Computed values

According to PBEsol, V3MnFe2C [Fd-3m] has a net magnetic moment of 0.00 μB per atom. At the r²SCAN level, AuPd2Ni2 [P4/mmm] shows a volume of 13.8 Å³ per atom.